Calculated properties

Q: What does GGA-PBEsol give for the point defect Nb_Ti (site 1 of 2) in orthorhombic Ti3ZrO8 [C222] (1 in 9) (remark: doubtful: it includes the strain energy of another functional's geometry)?
A: The substitution energy E_sub is 1.54 eV.

Q: What does PBE+D3(BJ) give for monoclinic NbInSe2Te2 [P2/m]?
A: The bulk elastic modulus is 40 GPa.

Q: What does GGA-PBE give for InGaScAlO6 [R3]?
A: The volume is 11.0 Å³ per atom.

Q: What does optB88-vdW give for rhombohedral HfBaN2 [R3m]?
A: The volume is 19.9 Å³ per atom.

Task: estimate the SevenNet-0 (machine-learned potential) result for the (11-20) surface of CoFe [P-6m2] (8.6 Å film).
Answer: surface energy 2.66 J/m²

Task: estimate the SevenNet-0 (machine-learned potential) result for the neutral point defect v_Na in O3-ScNaO2 [R-3m] (28-atom cell, from the pure elements).
Answer: formation enthalpy 3.10 eV

Task: estimate the PBEsol+D3 result for the neutral point defect v_Te (site 2 of 5) in monoclinic ZnCd4Te5 [Cm] (30-atom cell, from the pure elements) (remark: doubtful: it includes the strain energy of another functional's geometry).
Answer: formation enthalpy 2.88 eV

Task: estimate the GGA-PBE result for tetragonal PbSnSe2 [P4/mmm] (remark: doubtful).
Answer: VRH shear modulus G 27.54 GPa, VRH Young's modulus 69.45 GPa, isotropic Poisson ratio (VRH) 0.261, longitudinal wave velocity of the polycrystalline aggregate 3.495 km s⁻¹, transverse sound velocity vt of the polycrystalline aggregate 1.988 km s⁻¹ and Debye characteristic temperature from elastic data 214.6 K

Task: estimate the HSE06@PBE result for the (100) surface of HgZn2SeTe2 [Imm2] (4.3 Å film).
Answer: VBM depth below vacuum 5.83 eV

Task: estimate the PBEsol+D3(BJ) result for tetragonal In4NaK3Te8 [P422] (remark: doubtful: it includes the strain energy of another functional's geometry).
Answer: formation energy -0.66 eV atom⁻¹

Task: estimate the GGA-PBEsol result for orthorhombic BiAgO2 (110) [Pmc21] (10.6 Å film) (remark: doubtful: it includes the strain energy of another functional's geometry).
Answer: surface energy 0.46 J/m²

Task: estimate the GGA-PBE result for MgZnTi2O6 [R3].
Answer: calculated density 4.411 g/cm^3, mean distance to the closest neighbouring atom 1.917 Å, cell parameter a 5.109 Å, cell length c 14.06 Å, average distance d_avg from Zn to the 6 nearest atoms 2.155 Å and average distance d_avg from Mg to the 6 nearest atoms 2.121 Å

Q: What does GGA-PBEsol give for the point defect Au_Ni in B20 nickel monosilicide [P213] (12.5% Au)?
A: The density of states N(E) averaged over approximately EF ± 0.4 eV is 0.415 states/eV per atom.

Q: What does GGA-PBE give for the (010) surface of InGa2Al2As5 [Cm] (4.1 Å film)?
A: The surface energy is 0.47 J/m².

Task: estimate the r²SCAN result for As substituting for Te (next to 2 Mo and 1 W) in a sheet of WMoTe4 (1 in 24) (remark: doubtful).
Answer: work function 4.99 eV

Task: estimate the GGA-PBEsol result for orthorhombic BPC2 (110) [P2221] (5.7 Å film).
Answer: electron affinity 4.59 eV

Task: estimate the WC result for trigonal WSiC2 [P3m1].
Answer: density of states N(E) averaged over approximately EF ± 0.4 eV 0.389 states/eV per atom

Q: What does vdW-DF-cx give for delafossite silver indium oxide (11-20) (4.9 Å film) (remark: doubtful: it includes the strain energy of another functional's geometry)?
A: The surface energy is 1.20 J/m².

Task: estimate the DFT-LDA result for monoclinic Ni2FeCo3P4 [Pm] (remark: doubtful: it includes the strain energy of another functional's geometry).
Answer: Co3Ni3P4–Co3Fe3P4 mixing energy (Pmm2 endmembers as reference) -35.06 meV atom⁻¹

Q: What does DFT-LDA give for the point defect Cu_Zn (site 3 of 3) in monoclinic Zn3Mg2O5 [Cm] (1 in 9)?
A: The total spin moment per cell is 1 μB and the maximum local spin moment is 0.553 μB.

Task: estimate the SCAN result for a neutral Al vacancy in MnAl2O4 spinel [Fd-3m] (28-atom cell).
Answer: calculated largest gap near EF 2.101 eV and calculated energy gap between occupied and unoccupied states 0.000 eV

Q: What does GGA-PBEsol give for the (100) surface of YFeNiSi2 [I-4m2] (5.8 Å film) (remark: doubtful)?
A: The work function is 4.22 eV.

Task: estimate the HSE06@PBE result for the (010) surface of AlTaO4 [C2/c] (10.0 Å film).
Answer: electron affinity 3.10 eV

Task: estimate the GGA-PBEsol result for the (11-20) surface of HgZnS2 [P3m1] (5.9 Å film).
Answer: electron affinity 4.16 eV